Calculated properties

According to r²SCAN, Mn₂IrB₂ in Cmmm (face: (0 1 0), element: Ir) has a (010) surface energy (lowest-energy termination) of 2.26 J/m2, a WF of the (010) termination with the lowest surface energy of 3.59 eV and a percentage of Ir in a plan view of the (010) surface of 0.00 %.